Calculated properties

| formula | symmetry | functional | result |
|---|---|---|---|
| rhombohedral Ca₆CrRuN₆ | R3, no. 146 | r²SCAN | calculated density 3.63 g/cc; E_hull (compound itself excluded from the hull) 45 meV/atom; crystal binding energy relative to isolated atoms 4.61 eV/atom; N(EF) 0.26 per eV per atom |
| tetragonal TaMo₂O₆ | P4₂nm, no. 102 | r2SCAN+U | calculated density 7.30 g/cc; E_hull (compound itself excluded from the hull) 16 meV/atom |
| rhombohedral Ti₃VC₄ | R3̄m, no. 166 | r²SCAN | calculated density 5.14 g/cc; E_hull (compound itself excluded from the hull) 12 meV/atom; crystal binding energy relative to isolated atoms 7.02 eV/atom; N(EF) 0.29 per eV per atom |
| hexagonal Cs₂ZrTi₃O₉ | P6₃/m, no. 176 | r²SCAN | calculated density 4.00 g/cc; E_hull (compound itself excluded from the hull) 3 meV/atom; crystal binding energy relative to isolated atoms 6.28 eV/atom |